Computed values

1. hexagonal SrAu2Zn3 intermetallic [P6/mmm, hexagonal]: r2SCAN+rVV10 work of adhesion to sapphire(0001) by r2SCAN+rVV10 1.65 J/m²
2. Pmn21 Cu2ZnSiS4(010) on Fm-3m HfO2(111): r2SCAN+rVV10 with HSE06 band edges valence offset (film less substrate) 2.30 eV, conduction offset (film less substrate) -0.436 eV
3. Ar (111) (Fm-3m)/Bi2Te3 (0001) (R-3m): r2SCAN+rVV10 work of separation 0.108 J/m², shortest distance across 3.98 Å, interface dipole -0.0823 eV
4. tetragonal ordered CdSe0.2S0.8 [I-4, tetragonal]: r²SCAN density 4.91 g/cm³, energy above competing phases 4 meV/atom, cohesive energy 2.77 eV/atom
5. ZrO2 (110) (Fm-3m)/SiO2 (10-10) (P3221): r2SCAN+rVV10 shortest distance across 1.61 Å
6. Cu2ZnSiS4 (010) (Pmn21)/BeSe (111)A (F-43m): r2SCAN+rVV10 work of separation 0.641 J/m², shortest distance across 2.17 Å, interface dipole -0.182 eV
7. GaSb (100)/YSb interface: r²SCAN interface energy 0.522 J/m²
8. MgSiAs2 (101) (I-42d)/AlAs (110) (F-43m): r2SCAN+rVV10 work of separation 0.969 J/m², shortest distance across 2.36 Å, interface dipole -0.0824 eV